First-principles data

We ran PBE+D3(BJ) on W3MoTe7Se (space group Pm) and found that its D<sub>calc</sub> is 9.288 g/cm3, its mean nearest-neighbour distance is 2.716 angstrom, its a-axis length is 6.200 angstrom, its length of lattice vector b is 3.454 angstrom, its lattice constant c is 13.53 angstrom and its conventional unit cell angle β is 91.90 degrees. When 1H-CaAlSi (space group P-6m2) is calculated with PBE+D3, the electronic density of states near the Fermi level (within about 0.4 eV) is 0.330 states/eV per atom. When tantalum-site vanadium in monoclinic HfTa<sub>2</sub>C<sub>3</sub> (space group C2/m) (1 in every 10 substituted) is calculated with DFT (PBE), the ΔE<sub>sub</sub> is 0.82 eV. We ran DFT (PBEsol) on TiAuCu2 (space group P4/mmm) and found that its cell volume per atom is 14.1 A^3/atom. We ran PET-OMat-S (machine-learned potential) on Zr substituting for Lu in LuIn3 (space group Pm-3m) (1 in 8) and found that its ΔE<sub>sub</sub> is 0.36 eV. When a (100) slab of orthorhombic PdNiSi<sub>2</sub> (space group Pmn2<sub>1</sub>) (8.5 Å thick film) is calculated with r2SCAN meta-GGA, the surface formation energy is 1.65 J/m2. When a (001)-oriented slab of ScAg<sub>2</sub> (film thickness ~14 Å) is calculated with DFT-LDA, the electronic density of states near the Fermi level (within about 0.2 eV) is 0.725 states/eV per atom. We ran DFT (PBEsol) on a (100) slab of tetragonal CsAgF<sub>3</sub> (space group I4/mcm) (12.6 Å thick film) and found that its electronic density of states near the Fermi level (within about 0.2 eV) is 0.218 states/eV per atom. We ran DFT (PBEsol) on an Al<sub>Zn</sub> center (site 2 of 2) in trigonal MgZnO<sub>2</sub> (space group P3m1) (1 in every 8 substituted) and found that its a-axis length is 3.262 angstrom, its lattice constant c is 10.31 angstrom, its mean dopant–neighbour distance over the 4 closest atoms is 1.816 angstrom and its lattice volume change on a per-atom basis is 0.055 %. When a (111) slab of AuCu3-type ScIn<sub>3</sub> (space group Pm-3m) (7.7 Å thick film) is calculated with DFT (PBE) (remark: doubtful), the electronic density of states near the Fermi level (within about 0.2 eV) is 0.674 states/eV per atom. When the (010) surface of ScNb2VB4 (space group Amm2) (5.0 Å film) is calculated with r2SCAN meta-GGA, the surface formation energy is 3.33 J/m2. When a (0001) slab of hcp elemental silver (7.1 Å thick film) is calculated with r2SCAN meta-GGA, the electronic density of states near the Fermi level (within about 0.2 eV) is 0.283 states/eV per atom.